Calculated properties

| Formula | Space group | Theory | Remark | Alloy formation enthalpy from the I4/mmm parent compounds K$_2$OsO$_2$Cl$_4$ and K$_2$OsO$_2$Br$_4$ [meV atom⁻¹] |
|---|---|---|---|---|
| orthorhombic K$_2$OsO$_2$Br$_3$Cl | Fmm2 | DFT-PBEsol | doubtful: the cell and its end members may not have kept one structure | 2.425 |
| orthorhombic K$_2$OsO$_2$BrCl$_3$ | Fmm2 | DFT (LDA) | doubtful: the cell and its end members may not have kept one structure | 2.295 |